Simulation summary

β-Si3N4(0001) with 6.0 NH2 and 6.0 NH per nm², etch step (*N)2(*NH)Si(SH) + HCl(g) → (*N)2(*NH)SiCl + H2S(g) (HCl replacing SH), 1.50 nm² cell; rev-vdW-DF2//r²SCAN+rVV10 (remark: not checked against measurements; a proton is already shared or passed in the adsorbed state); adsorption energy before reaction (negative if bound): -0.91 eV
H-covered Ge(111), reaction SiH3CH3(g) + H* → SiH2CH3* + H2(g) (exchange with a surface group; the two bonds swap partners) at a surface Ge atom, 1.25 nm² cell; r²SCAN+rVV10 (remark: not checked against measurements); adsorption energy before reaction (negative if bound): -0.17 eV; reaction energy (from the separated reactants to the separated products): -0.34 eV; reaction energy (from the separated reactants to the adsorbed products, before desorption): -0.36 eV; desorption energy of the gaseous product: 0.03 eV
hydrogen-terminated (001) surface of GaP with 2×2 periodicity, reaction GaCl3(g) + H* → GaCl2* + HCl(g) (exchange with a surface group; the molecule's Cl atom bonds to the surface group's H atom, and the rest of the molecule stays on the surface) at a surface P atom, 1 H/dimer, cell area 1.18 nm²; r²SCAN+rVV10 (remark: not checked against measurements); adsorption energy before reaction (negative if bound): -1.79 eV; reaction energy (from the separated reactants to the separated products): 0.37 eV; reaction energy (from the separated reactants to the adsorbed products, before desorption): -0.08 eV; desorption energy of the gaseous product: 0.46 eV
clean GaAs (110), reaction NH3(g) → NH2* + H* (dissociative adsorption; NH2 goes to the Ga atom and H to the As atom) at two bonded surface atoms (bare Ga and bare As), periodic surface cell, 1.35 nm²; r²SCAN+rVV10 (remark: not checked against measurements); adsorption energy before reaction (negative if bound): -1.34 eV; reaction energy (from the separated reactants to the product): -0.21 eV
bare α-Al2O3(0001), etch step NF3(g) → F (on 1 Al) + NF2 (on 1 O), with the surface's O-Al and O-Al formed (NF3 breaking its N-F bond), 1.37 nm² cell; r²SCAN+rVV10 (remark: not checked against measurements); adsorption energy before reaction (negative if bound): -0.60 eV; reaction energy (from the separated reactants to the product): -2.00 eV; energy of the same dissociation (from the separated reactants to its lowest product found, which may be bonded otherwise than in the equation): -2.29 eV
α-cristobalite SiO₂(101) surface with 4.9 single silanol groups/nm², reaction B-O-H* + GaMe3 → B-O-GaMe2* + CH4 (next cycle's ligand exchange; following O-H* + BCl3 → O-BCl2* + HCl and then O-BCl2* + H2O → O-BCl(OH)* + HCl and then O-BCl(OH)* + H2O → O-B(OH)2* + HCl; the grafted B is bonded to one O of the surface), slab area 1.63 nm² per cell; HSE06-D3(BJ)//r²SCAN+rVV10 with a CCSD(T) cluster correction (remark: not checked against measurements); adsorption energy before reaction (negative if bound): -0.88 eV; reaction energy (from the separated reactants to the separated products): -1.21 eV; reaction energy (from the separated reactants to the adsorbed products, before desorption): -1.40 eV; desorption energy of the gaseous product: 0.19 eV
Si(110) with a single hydrogen atom chemisorbed on each first-layer silicon atom, etch step H2O2(g) → H2O (near the surface, with no covalent bond to it) + O (on the site's own Si and its neighbour Si), with the surface's Si-Si (the named bond) parted (the first reaction of H2O2 near the Si-Si chain bond of (*Si)(*SiH)2SiF), supercell cross-section 1.25 nm²; r²SCAN+rVV10 (remark: not checked against measurements); adsorption energy before reaction (negative if bound): -0.31 eV; reaction energy (from the separated reactants to the product): -5.13 eV
otherwise clean InN(101̄0) surface, reaction NH3(g) + H* → NH2* + H2(g) (exchange with a surface group; the molecule's H atom bonds to the surface group's H atom, and the rest of the molecule stays on the surface) at a surface In atom, periodic surface cell, 1.61 nm²; rev-vdW-DF2//r²SCAN+rVV10 (remark: not checked against measurements); adsorption energy before reaction (negative if bound): -1.39 eV; reaction energy (from the separated reactants to the separated products): -0.32 eV; reaction energy (from the separated reactants to the adsorbed products, before desorption): -0.41 eV; desorption energy of the gaseous product: 0.09 eV
clean GaN(0001̄) 2x2, Ga adatom model, reaction SiH2Cl2(g) → SiH2Cl* + Cl* (dissociative adsorption; SiH2Cl goes to the N rest atom and Cl to the Ga adatom) at an adatom and the nearest rest atom (bare Ga and bare N), periodic surface cell, 1.05 nm²; HSE06-D3(BJ)//r²SCAN+rVV10 (remark: not checked against measurements); adsorption energy before reaction (negative if bound): -1.06 eV; reaction energy (from the separated reactants to the product): -3.99 eV
clean Ge(001) 2×1, reaction SbH3(g) → SbH2* + H* (dissociative adsorption; SbH2 goes to the Ge atom and H to the Sn atom) at neighbouring atoms of two dimers in one row (bare Ge and bare Sn), periodic surface cell, 2.56 nm²; HSE06-D3(BJ)//r²SCAN+rVV10 (remark: not checked against measurements); adsorption energy before reaction (negative if bound): -1.01 eV; reaction energy (from the separated reactants to the product): -1.45 eV
(011̄2) InF₃, ligand transfer F* + AlH(CH3)2 → H* + AlF(CH3)2, which hands H to a top In atom (originally bonded to 6 F), 1.17 nm^2 surface supercell; RPBE//r²SCAN+rVV10 (remark: not checked against measurements); adsorption energy before reaction (negative if bound): -1.72 eV; reaction energy (from the separated reactants to the separated products): -0.95 eV; reaction energy (from the separated reactants to the adsorbed products, before desorption): -1.63 eV; desorption energy of the gaseous product: 0.68 eV
(2×1) oxygen-covered W(110) surface at half-monolayer coverage in threefold sites, reaction NH3 → NH2* + H* (dissociative adsorption), periodic surface cell, 1.13 nm²; RPBE//r²SCAN+rVV10 (remark: not checked against measurements); adsorption energy before reaction (negative if bound): -0.53 eV; reaction energy (from the separated reactants to the product): -0.83 eV